HSE06@PBE gives ordered MoS0.25Se1.75 (P3m1, #156) (-0.5% biaxial strain in the (0001) plane) a calculated band gap of 1.04 eV.
DFT-HSE06 gives ordered Hf0.25Ti0.75O2 (C2/m, #12) (+3.6% biaxial strain in the (001) plane) a calculated direct band gap of 3.268 eV.
DFT-PBEsol gives Al4Zn (Ccce, #68) a lowest zone-center optical phonon frequency (negative if imaginary) of -36.64 cm-1.
DFT-PBE gives Al2InN4Sc (P2/m, #10) (-2% biaxial strain in the (001) plane) a unit-cell parameter a of 5.187 Å, a unit-cell edge length b of 3.023 Å, a lattice parameter c of 5.393 Å, a crystal density of 5.593 g/cm3, a mean NN distance of 2.100 Å and a smallest first-neighbour distance of aluminum of 2.054 Å.
DFT-PBEsol gives BaCaO6Ti2 (Imm2, #44) a V/N of 12.2 Å^3/atom.
PET-OMat-S (machine-learned potential) gives Ge2Hf3Si2Zr (Pmm2, #25) (at 12 GPa) a V/N of 16.9 Å^3/atom.
RPBE gives ZrTi2N2O (I4mm) a V/N of 10.9 Å^3/atom.
SevenNet-0 (machine-learned potential) gives MnAl2O4 spinel (Fd-3m) (-2.4% biaxial strain in the (001) plane) a total energy per atom referenced to zero strain of 7.446 meV atom⁻¹ and a mean in-plane normal stress in the tension-positive convention of -4.956 GPa.